DFT results

Pt$_2$AgIn$_4$ in R$\bar{3}$m, no. 166 was studied in MACE-MPA-0 (machine-learned potential), where its second-order elastic constant C$_{44}$ equals 19.11 GPa, its ν$_{VRH}$ equals 0.364, its longitudinal wave velocity of the polycrystalline aggregate equals 3.018 km s⁻¹, its transverse sound velocity v$_t$ of the polycrystalline aggregate equals 1.394 km s⁻¹ and its Debye characteristic temperature from elastic data equals 164.5 K.
TiRh2Ga in Fm-3m was studied in r2SCAN+SOC, where its calculated band gap equals 0.00 eV.
Bi$_3$In$_3$ZrTe$_8$ in R$\bar{3}$m, no. 166 was studied in r2SCAN, where its Voigt–Reuss–Hill shear modulus equals 20.65 GPa, its Hill-averaged Young's modulus equals 50.12 GPa, its second-order elastic constant C$_{11}$ equals 64.69 GPa, its second-order elastic constant C$_{12}$ equals 14.81 GPa and its second-order elastic constant C$_{13}$ equals 18.81 GPa.
TaPt2Se3Te3 in Cm (at 4 GPa) was studied in HISS, where its D(E) averaged from about 0.2 eV below to about 0.2 eV above E$_F$ equals 0.383 states/eV per atom.
Within r2SCAN, Cd$_4$SnS$_5$ in R$\bar{3}$m, no. 166 is found to have a ΔE$_f$ of -0.65 eV per atom.
KCuH$_3$ in P6$_3$/mmc, no. 194 was studied in PBEsol, where its density ρ equals 2.790 g/cm^3, its average distance from each atom to its closest neighbor equals 1.949 Å, its cell parameter a equals 5.609 Å, its c lattice constant equals 4.616 Å and its mean Cu-site bond distance (CN = 6) equals 1.730 Å.
Within PBEsol, MgHgZn$_2$TeSe$_3$ in Cm, no. 8 (+3% biaxial strain in the (001) plane) is found to have a mean atomic volume of 26.7 Å^3/atom.
Y$_4$SnPTe$_2$ in Imma, no. 74 (C2/m order with 62% unlike pairs) was studied in PBEsol, where its bulk modulus B$_0$ equals 69 GPa.